{"compound": "NaGdSe2", "space_group": "R-3m", "method": "DFT (PBEsol)", "GH [GPa]": 25.03, "Young's modulus (Voigt–Reuss–Hill average) [GPa]": 62.07, "C11 [GPa]": 87.67, "C12 [GPa]": 23.63, "C13 [GPa]": 22.58, "C33 [GPa]": 54.18}
{"compound": "CoRuW", "space_group": "P6_3/mmc, no. 194", "method": "PET-OMat-S (machine-learned potential)", "GH [GPa]": 143.8, "Young's modulus (Voigt–Reuss–Hill average) [GPa]": 369.3, "C11 [GPa]": 530.1, "C12 [GPa]": 219.1, "C13 [GPa]": 140.2, "C33 [GPa]": 514.5}
{"compound": "MoAu3", "space_group": "Pmmn", "method": "EAM (force field)", "GH [GPa]": 28.73, "Young's modulus (Voigt–Reuss–Hill average) [GPa]": 81.16, "Poisson's ratio (Hill)": 0.412, "speed of sound (longitudinal, polycrystalline) [km s⁻¹]": 3.421, "transverse wave speed cT in a polycrystalline solid [km s⁻¹]": 1.320, "elastic Debye temperature θD [K]": 172.3}
{"compound": "ordered Ta0.5Nb0.5RuNi2", "space_group": "Pmm2, no. 25", "method": "MACE-MPA-0 (machine-learned potential)", "GH [GPa]": 104.7, "Young's modulus (Voigt–Reuss–Hill average) [GPa]": 274.2, "Poisson's ratio (Hill)": 0.309, "speed of sound (longitudinal, polycrystalline) [km s⁻¹]": 5.847, "transverse wave speed cT in a polycrystalline solid [km s⁻¹]": 3.073, "elastic Debye temperature θD [K]": 431.8}
{"compound": "HfS2", "space_group": "R-3m, no. 166", "method": "r2SCAN+rVV10", "GH [GPa]": 23.56, "Young's modulus (Voigt–Reuss–Hill average) [GPa]": 58.85, "C11 [GPa]": 152.9, "C12 [GPa]": 30.54, "C13 [GPa]": 9.24}
{"compound": "ordered Cd0.25Zn0.75O", "space_group": "Cm, no. 8", "method": "SevenNet-0+D3(BJ) (machine-learned potential)", "GH [GPa]": 29.57, "Young's modulus (Voigt–Reuss–Hill average) [GPa]": 82.34, "Poisson's ratio (Hill)": 0.393, "speed of sound (longitudinal, polycrystalline) [km s⁻¹]": 5.339, "transverse wave speed cT in a polycrystalline solid [km s⁻¹]": 2.246, "elastic Debye temperature θD [K]": 320.0}
{"compound": "Ca4Pb2Zn", "space_group": "R-3m, no. 166", "method": "DFT (PBEsol)", "GH [GPa]": 23.61, "Young's modulus (Voigt–Reuss–Hill average) [GPa]": 57.33, "C11 [GPa]": 66.23, "C12 [GPa]": 18.10, "C13 [GPa]": 16.50, "C33 [GPa]": 65.92}
{"compound": "GaPtTi4", "space_group": "I422, no. 97", "method": "PET-OMAD-S (machine-learned potential)", "GH [GPa]": 16.30, "Young's modulus (Voigt–Reuss–Hill average) [GPa]": 46.97, "C11 [GPa]": 147.0, "C12 [GPa]": 142.8, "C13 [GPa]": 105.0, "C33 [GPa]": 198.1}
{"compound": "BGaMgSSe2Te", "space_group": "P1, no. 1", "method": "PET-MAD-S 1.6 (machine-learned potential)", "GH [GPa]": 21.05, "Young's modulus (Voigt–Reuss–Hill average) [GPa]": 54.57, "Poisson's ratio (Hill)": 0.296, "speed of sound (longitudinal, polycrystalline) [km s⁻¹]": 4.177, "transverse wave speed cT in a polycrystalline solid [km s⁻¹]": 2.248, "elastic Debye temperature θD [K]": 258.8}
{"compound": "LiPt8", "space_group": "I4/mmm, no. 139", "method": "MACE-MPA-0 (machine-learned potential)", "GH [GPa]": 69.99, "Young's modulus (Voigt–Reuss–Hill average) [GPa]": 189.8, "C11 [GPa]": 327.4, "C12 [GPa]": 150.0, "C13 [GPa]": 186.2, "C33 [GPa]": 272.9}
{"compound": "Zr4MoIr3", "space_group": "I4/mmm", "method": "PET-OMat-S (machine-learned potential)", "GH [GPa]": 57.46, "Young's modulus (Voigt–Reuss–Hill average) [GPa]": 156.0, "C11 [GPa]": 265.1, "C12 [GPa]": 145.0, "C13 [GPa]": 136.7, "C33 [GPa]": 277.4}
{"compound": "STe2Zn3", "space_group": "C222, no. 21", "method": "MACE-MPA-0 (machine-learned potential)", "GH [GPa]": 25.28, "Young's modulus (Voigt–Reuss–Hill average) [GPa]": 65.97, "Poisson's ratio (Hill)": 0.305, "speed of sound (longitudinal, polycrystalline) [km s⁻¹]": 3.997, "transverse wave speed cT in a polycrystalline solid [km s⁻¹]": 2.118, "elastic Debye temperature θD [K]": 245.2}
{"compound": "AuIn5Y3", "space_group": "P-62m, no. 189", "method": "MACE-MPA-0 (machine-learned potential)", "GH [GPa]": 28.09, "Young's modulus (Voigt–Reuss–Hill average) [GPa]": 72.59, "C11 [GPa]": 88.19, "C12 [GPa]": 38.04, "C13 [GPa]": 47.87, "C33 [GPa]": 79.90}
{"compound": "HgPbSe4Sn2", "space_group": "Cmmm, no. 65", "method": "PET-MAD-S 1.6 (machine-learned potential)", "GH [GPa]": 19.85, "Young's modulus (Voigt–Reuss–Hill average) [GPa]": 52.89, "Poisson's ratio (Hill)": 0.333, "speed of sound (longitudinal, polycrystalline) [km s⁻¹]": 3.264, "transverse wave speed cT in a polycrystalline solid [km s⁻¹]": 1.635, "elastic Debye temperature θD [K]": 182.3}
{"compound": "Ir7Hg", "space_group": "Fm-3m", "method": "r2SCAN meta-GGA", "GH [GPa]": 161.4, "Young's modulus (Voigt–Reuss–Hill average) [GPa]": 415.5, "C11 [GPa]": 487.9, "C12 [GPa]": 243.8, "C44 [GPa]": 194.7, "Poisson's ratio (Hill)": 0.287}
{"compound": "Sr2IrPtGa4", "space_group": "Amm2", "method": "PET-MAD-S 1.6 (machine-learned potential)", "GH [GPa]": 27.95, "Young's modulus (Voigt–Reuss–Hill average) [GPa]": 72.61, "Poisson's ratio (Hill)": 0.299, "speed of sound (longitudinal, polycrystalline) [km s⁻¹]": 3.480, "transverse wave speed cT in a polycrystalline solid [km s⁻¹]": 1.863, "elastic Debye temperature θD [K]": 222.1}